Simulation summary

Cr1 Mg2 S8 Sc3 (#166) by r²SCAN → average volume per atom 20.9 A^3/atom
Heusler Ni2FeSi (Fm-3m), double counting: fixed, bands: r2scan, kelvin: 600 by r2SCAN+DMFT at 600 K with a fixed double counting, paramagnetic → E_g (DMFT, paramagnetic) 0.0 eV, largest persistent on-site moment along one axis in the paramagnetic DMFT solution 2.22 Bohr magnetons, largest single-axis instantaneous local moment from dynamical mean-field theory 2.53 Bohr magnetons